Computed values

crystal & space group & system & theory & remark & result & observed \\
\hline
SiO$_2$ & Pna2$_1$ & [100], [010] shear strain component = +1.5% & optB88-vdW & - & calculated band gap 5.48 eV & unstrained SiO2 (amorphous, fused silica): band gap 9.0 eV (298 K) \\
hcp Lu & - & pressure: 6 GPa & vdW-DF2 & - & density of states within about 0.2 eV of the Fermi level 1.650 states/eV per atom & - \\
TaS$_2$ & - & 2D sheet & DFT-r2SCAN & - & density of states within about 0.2 eV of the Fermi level 0.501 states/eV per atom & - \\
NiCuIn & P3m1 & - & RPBE & doubtful: it includes the strain energy of another functional's geometry & formation energy 0.06 eV per atom & - \\